Calculated properties

Co2GeSi in #4, +1% biaxial strain in the (001) plane | SevenNet-0 (machine-learned potential) | energy difference ΔE with respect to the unstrained lattice: 1.654 meV atom⁻¹ | avg. in-plane stress (+ = tension): 2.213 GPa